Computed values

- L12 FePd3 (Pm-3m), (111) surface, 8.8 Å film: PBEsol surface energy 1.7 J/m²